| crystal | space group | system | theory | remark | result |
|---|---|---|---|---|---|
| amorphous HfO2 surface bearing 6.7 OH groups per nm² | - | reaction [C4H9S]* + Hf(NMe2)4 → NMe2* + [C4H9S]Hf(NMe2)3 (Hf(NMe2)4 = tetrakis(dimethylamido)hafnium) at a full inhibitor layer of butanethiol (bound by BuSH + OH* → C4H9S* + H2O; 3.3 per nm²), less one molecule per cell,, 1.19 nm² of surface per supercell | r²SCAN+rVV10 | not checked against measurements; from a constrained structure, not a true saddle; one patch of a glass that a learned potential made; the products lie above the transition state; the top may be a constrained point on the way into the layer | transition-state energy (relative to the separated reactants) -0.38 eV |
| clean Ru(0001) | - | O atom (bonded to C and Si) of intact adsorbed Si(OEt)4, adsorbed at a surface density of 0.99 × 10¹⁴ per cm² | r²SCAN on r²SCAN+rVV10 geometries | - | Bader charge of O (ground state) -1.39 e |
| SiCl4 on hydroxylated wurtzite ZnO (10-10) with 3.0 on-top OH, 3.0 bridging OH and 3.0 co-adsorbed H2O molecules per nm² | - | associative (non-dissociative) adsorption at 0.75 nm⁻² | r²SCAN+rVV10 | not checked against measurements; partly dissociated, with a bond stretched by over 18%; at best metastable, as a reacted form is lower in r2SCAN+rVV10; a bond of the surface opens | adsorption energy (negative if bound) -0.87 eV |
| SiCl3* dissociation into SiCl2* + Cl* on ScSi(010) (Sc/Si termination, c < a < b setting) | - | - | optB88-vdW//rev-vdW-DF2 | not checked against measurements; the program warned about an electronic state | reaction energy (each species adsorbed separately) -1.31 eV |
| InGaZnO4 | P2/m, #10 | sulfur-on-oxygen substitution (S_O), cation-ordered structure, O site coordinated by 1 Ga + 3 In, average distance 2.15 Å, total magnetic moment 1 μB for q = +1 and 0 μB for q = 0, metastable configuration for q = +1 | HSE06 + one-dimensional multiphonon theory | one charge is never the lowest (negative U); from an extrapolated curve; near or past the s-wave limit, so it only shows fast capture; such values missed their lab check badly, and real capture can be far faster | direct multiphonon capture cross-section at 300 K (hole capture at charge 0) 9.5e-15 cm²; direct multiphonon capture cross-section at 150 K (hole capture at charge 0) 1.3e-14 cm²; direct multiphonon capture cross-section at 450 K (hole capture at charge 0) 7.6e-15 cm²; direct multiphonon capture coefficient at 300 K (hole capture at charge 0) 7.7e-08 cm³/s; activation energy of the capture cross-section near 300 K (hole capture at charge 0) -0.01 eV |
| bixbyite In2O3 | Ia-3 | vacancy of In, on the In site with 6 O neighbours at a mean 2.19 Å, net spin 1 μB at charge 0 and 0 μB at charge -1 | HSE06 + one-dimensional multiphonon theory | one charge is never the lowest (negative U); a lower electronic state was found; the host also self-traps holes; from an extrapolated curve; other routes probably dominate; such values missed their lab check badly, and real capture can be far faster | direct multiphonon capture cross-section at 300 K (hole capture at charge -1) 1.3e-15 cm²; direct multiphonon capture cross-section at 150 K (hole capture at charge -1) 7.1e-16 cm²; direct multiphonon capture cross-section at 450 K (hole capture at charge -1) 2e-15 cm²; direct multiphonon capture coefficient at 300 K (hole capture at charge -1) 6.7e-09 cm³/s; activation energy of the capture cross-section near 300 K (hole capture at charge -1) 0.03 eV |
| reaction GeCl3(OSiH3)(g) + e⁻ → GeCl3(g) + SiH3O⁻(g) | - | - | PBE0-D3(BJ)//ωB97X-D3(BJ) | not checked against measurements | thermochemical threshold energy at 0 K 1.06 eV |
| β-ZrF4(100) surface | - | reaction Zr* + F* + HCOOH(g) → Zr(HCOO)* + HF(g) at a top Zr atom (originally bonded to 6 F), periodic surface cell, 1.54 nm² in area | RPBE//r²SCAN+rVV10 | not checked against measurements | reaction energy of the ligand's uptake 0.30 eV |